Computed values

With ωB97M-V/SMD//B3LYP-D4, we obtain for the second transition state in the aqueous cleavage of the Si-As bond of Si(OH)3-AsH2 (a cluster model of arsenic-doped silicon) by HF2⁻ (3 further explicit waters, etchant at 1 mol/L, associative path; at this point: Si-As breaks) a bond order (Wiberg) of the Si–As linkage to the departing fragment of 0.26, an IAO atomic charge at the Si centre of 1.90 e and a leaving As atom charge (IAO) of -0.62 e.